| Compound | Space group | Case | Theory | Remark | Result |
|---|---|---|---|---|---|
| InB4N4P | R3m | N(P) (q = 0) center, 40-atom supercell | HSEsol | - | density of states within about 0.4 eV of the Fermi energy 0.105 states/eV per atom |
| alpha-NiMoO4 | C2/m | Li substituting for Mo (site 1 of 2), 1 in 4 | HSE06 hybrid DFT | doubtful | largest atomic spin magnetic moment 1.699 μB |
| MoNi2Si2 | P4/mbm | (1 0 0) facet, 13.4 Å slab | DFT (PBEsol) | - | vacuum work function 5.2 eV |
| Ti2Ni3 | Cmcm | (0 0 1) facet, 8.5 Å slab | HSE06 hybrid DFT | - | density of states within about 0.2 eV of the Fermi energy 0.494 states/eV per atom |
| Zr4S2Se5Te | P3m1 | Cl(Te) center, 1 in every 4 substituted | r2SCAN+D3(BJ) | - | unit cell dimension a 3.763 Å; unit-cell parameter c 24.69 Å; average nearest-neighbor distance at the 3-coordinate dopant site 2.670 Å; ΔV_atom/V_atom -0.812 % |
| VAl2Cl8 | C2/c | He(i) (q = 0) center, 44-atom supercell | r2SCAN+D3(BJ) | - | net spin magnetization integrated over the cell 12 μB; largest atomic spin magnetic moment 2.604 μB |
| Sc3BiTe2 | Immm | - | DFT (PBEsol) | without LO-TO splitting | highest phonon wavenumber at q = 0 (without LO–TO splitting) 216 cm⁻¹ |
| GeGa4Se7 | Pc | Va(Ge) (q = 0) center, 48-atom supercell | HISS | - | theoretical maximum gap around the Fermi energy 1.671 eV; net spin magnetization integrated over the cell 2 μB; largest atomic spin magnetic moment 0.401 μB |
| Hf3CN2 | P-1 | Va(Hf) (q = 0) center (site 1 of 4), relative to the pure elements, supercell of 24 atoms | PET-OMAD-S (machine-learned potential) | - | defect formation enthalpy ΔHf 4.5 eV |
| Pb3Sn2Se2Te3 | R3m | (11-20) facet, 8.8 Å slab | DFT (PBEsol) | - | electron affinity 3.9 eV |
| SrCaTi2N4 | P4mm | Sr(i) (q = 0) center, relative to the pure elements, supercell of 32 atoms | r2SCAN meta-GGA | - | defect formation enthalpy ΔHf 4.3 eV |
| MnGa2O4 | C2/m | (0 1 0) facet, 4.5 Å slab | HSE06 hybrid DFT | not the ground state | net spin moment 0.7 μB/atom |
| Pt7PdGe2Si6 | Pm | Va(Pt) (q = 0) center (site 3 of 7), 32-atom supercell | SOGGA | - | density of states within about 0.4 eV of the Fermi energy 0.255 states/eV per atom |
| BiSO3F | P21/m | (0 1 0) facet, 7.1 Å slab | HSE06 hybrid DFT | - | theoretical minimum vertical band gap 4.411 eV |
| Nb5Cr4Fe | P4/mmm | (1 0 1) facet, 9.0 Å slab | optB88-vdW | - | net spin moment 0.6 μB/atom |
| SrLaAgIn | F-43m | (1 1 0) facet, 5.5 Å slab | vdW-DF | doubtful: it includes the strain energy of another functional's geometry | surface energy γ 0.7 J/m^2 |